DFT results

| formula | space group | system | method | calculated smallest direct gap [eV] |
|---|---|---|---|---|
| Mg3Al2O6 | R3m | -0.8% biaxial strain in the (0001) plane | PBEsol | 3.695 |
| W₃S₄Se₂ | - | atomically thin sheet, under an in-plane biaxial strain of +1.5% | HSE06 | 2.181 |